DFT results

## InCuHfSe3 (No. 63), neutral Cu on the Hf site, 36-atom simulation cell
r2SCAN results
average outward displacement of the defect's nearest neighbors: 0.001 angstrom
largest displacement of a host atom: 0.514 angstrom

## InGaAlP3 (No. 6), neutral missing In atom (site 1 of 2), 24-atom simulation cell
r2SCAN results
average outward displacement of the defect's nearest neighbors: -0.054 angstrom
largest displacement of a host atom: 0.248 angstrom

## La2YPt4Ga3 (No. 21), neutral missing Pt atom (site 3 of 3), 30-atom simulation cell
PBEsol results
average outward displacement of the defect's nearest neighbors: -0.012 angstrom
largest displacement of a host atom: 0.203 angstrom

## Pd6NiAg (No. 123), neutral missing Pd atom (next to 4 Ni and 8 Pd), 32-atom simulation cell
r2SCAN results
average outward displacement of the defect's nearest neighbors: -0.067 angstrom
largest displacement of a host atom: 0.105 angstrom

## AgCu4In (No. 216), neutral missing Cu atom, 24-atom simulation cell
r2SCAN results
average outward displacement of the defect's nearest neighbors: -0.054 angstrom
largest displacement of a host atom: 0.067 angstrom

## Ge2Sb4S3Te5 (No. 8), neutral S on the Sb site (next to 3 S and 3 Te), 42-atom simulation cell
r2SCAN+rVV10 results
average outward displacement of the defect's nearest neighbors: 0.135 angstrom
largest displacement of a host atom: 0.446 angstrom

## BaLa2Mn2O7 (I4/mmm), neutral Mn vacancy, 24-atom cell
r2SCAN results
average outward displacement of the defect's nearest neighbors: 0.177 angstrom
largest displacement of a host atom: 0.325 angstrom

## SrGa2Se2Te2 (Cccm), neutral Ga vacancy, 28-atom cell
PBEsol results
average outward displacement of the defect's nearest neighbors: -0.167 angstrom
largest displacement of a host atom: 0.642 angstrom

## HfCo4Zn8 (No. 12), neutral Co on the Zn site (12-fold site), 26-atom simulation cell
r2SCAN results
average outward displacement of the defect's nearest neighbors: -0.059 angstrom
largest displacement of a host atom: 0.242 angstrom

## Fe3PtNi12 (No. 47), neutral Fe on the Ni site (site 4 of 5), 32-atom simulation cell
PBEsol results
average outward displacement of the defect's nearest neighbors: 0.003 angstrom
largest displacement of a host atom: 0.012 angstrom

## Ca2AgZn5 (P21/m), neutral Zn vacancy (8-fold site), 32-atom cell
r2SCAN results
average outward displacement of the defect's nearest neighbors: -0.011 angstrom
largest displacement of a host atom: 0.126 angstrom

## TaSn4S7Se3 (No. 156), neutral missing Se atom (site 2 of 3), 45-atom simulation cell
r2SCAN+D3(BJ) results
average outward displacement of the defect's nearest neighbors: -0.003 angstrom
largest displacement of a host atom: 0.652 angstrom

## SnNb2MoS8 (No. 156), neutral missing S atom (site 1 of 8), 36-atom simulation cell
r2SCAN+rVV10 results
average outward displacement of the defect's nearest neighbors: 0.224 angstrom
largest displacement of a host atom: 0.591 angstrom

## Mg2Au4Sn (No. 12), neutral Mg on the Sn site, 42-atom simulation cell
r2SCAN results
average outward displacement of the defect's nearest neighbors: -0.088 angstrom
largest displacement of a host atom: 0.305 angstrom

## Rh2NiInB (No. 123), neutral In on the Rh site, 30-atom simulation cell
r2SCAN results
average outward displacement of the defect's nearest neighbors: 0.111 angstrom
largest displacement of a host atom: 0.210 angstrom

## MgY3C (No. 221), neutral missing C atom, 40-atom simulation cell
r2SCAN results
average outward displacement of the defect's nearest neighbors: 0.101 angstrom
largest displacement of a host atom: 0.101 angstrom